Simulation summary

At the HSE06 on r²SCAN geometries level, an O atom (bonded to 3 In and 1 Ga; 3.95 Å from the defect) at an O vacancy holding one H (charge +1; as H on metal; the missing O was bonded to 1 In and 2 Ga; nearest metals Ga at 1.9 Å, In at 2.2 Å, Ga at 2.4 Å, Ga at 2.9 Å and Ga at 3.5 Å) in a-In-Ga-O (cation ratio In:Ga = 1:1) (remark: such values missed their lab check; a learned potential made the glass) shows an oxygen-17 quadrupolar coupling C_Q of -1.72 MHz.
According to BEEF-vdW on rev-vdW-DF2 geometries, an ordered monolayer of the thiol C18H38S (R-SH → RS* + ½ H2, R = octadecyl) on clean Ru(0001) (5.29 molecules per nm², 1 per cell) (remark: this kind of calculation missed its lab check; such changes were mostly too negative) has a work function shift relative to the uncoated surface of -2.26 eV.
At the r²SCAN level, Si on Y's site next to a vacancy of O in cubic Y2O3 (Ia-3) (charge +3, C1 symmetry, atom: the defect's Si, with 4 O as neighbours) shows a highest local vibrational mode (LVM) frequency with only this atom allowed to move of 614 cm^-1, a middle principal Einstein frequency of the atom with the rest of the lattice held fixed of 603 cm^-1 and a ν̃_E (softest axis, all other atoms fixed) of 554 cm^-1.
At the rev-vdW-DF2 level, the reaction RhCl(PF3)2* → RhCl(PF3)* + PF3* on Rh(211) precovered with 4.5 Si per nm² (1.78 nm² cell) (remark: this method missed its lab check on clean surfaces' barriers; no saddle, as the path falls straight to the products; further bonds break past the saddle) shows a highest energy on the proposed pathway, relative to the vapor-phase reactant of -4.19 eV.
At the r²SCAN level, a Ga atom (neighbours O at 1.85, 1.86, 1.86 and 1.86 Å; nearest metal In at 2.97 Å; 3.5 Å from the defect) at an O vacancy holding one H (charge 0; as H on metal; the missing O was bonded to 1 In, 1 Ga and 1 Zn; nearest metals In at 2.1 Å, Zn at 2.1 Å, Ga at 3.0 Å, Ga at 3.5 Å and Zn at 3.7 Å) in amorphous InGaZnO4 of low density (4.75 g/cm³) (remark: not checked against measurements; a learned potential made the glass; this method's Ga and In couplings were 30 to 70% too small in two measured radicals; the isotropic part lacks core polarization; this form is never the stable one in HSE06) shows a ⁶⁹Ga Fermi-contact hyperfine constant of 55.8 MHz, a principal ⁶⁹Ga hyperfine coupling constant of smallest magnitude of 54.7 MHz, an intermediate-magnitude ⁶⁹Ga A-tensor principal component of 55.9 MHz and a largest-magnitude principal value of the ⁶⁹Ga hyperfine tensor of 56.8 MHz.
At the HSE06 on r²SCAN geometries level, a Zn atom (bonded to 4 O; 3.98 Å from the defect) at an O vacancy (charge 0; the missing O was bonded to 4 In; nearest metals In at 2.0 Å, In at 2.1 Å, In at 2.2 Å, In at 2.6 Å and Ga at 3.5 Å) in amorphous phase of In-Ga-Zn-O with 3:1:2 cation stoichiometry (remark: such values missed their lab check; a learned potential made the glass; includes a lasting rearrangement of the glass) shows a ⁶⁷Zn NMR quadrupolar coupling parameter C_Q of -17.7 MHz.
At the r²SCAN molecular dynamics level, the recoil ejection of H from the surface of hydroxylated alpha-Al2O3(0001) (15.3 bridging OH/nm²) (kick along the outward normal to the H atom, which has 1 H-O bond to the surface and is outermost, 1.37 nm² cell at 0 K, one trajectory after a recoil of 5.321 eV) shows an out-of-plane kinetic energy of the hydrogen atom at 1.87 fs of 2.77 eV, an out-of-plane kinetic energy of the hydrogen atom at 4.96 fs of 0.73 eV, an out-of-plane kinetic energy of the hydrogen atom at 10.49 fs of 0.28 eV, an out-of-plane kinetic energy of the hydrogen atom at 17.9 fs of 0.21 eV and an out-of-plane kinetic energy of the hydrogen atom at 26.05 fs of 0.18 eV.
According to HSE, an O vacancy with added N near the interface of monoclinic HfO2(001) on amorphous SiO2 (0.6 Å into the amorphous SiO2 from interface 1) (remark: one site in one model; its depth differs with its charge) has a net spin moment, q = +2 of 1 μB, a N–O bond length, the shortest bond of the N atom, in charge state +2 of 1.347 Å, an IAO-based partial atomic charge on N at total charge +2 of -0.37 e and a Hirshfeld spin moment of the N atom carrying the most spin, charge state +2 of 0.65 μB.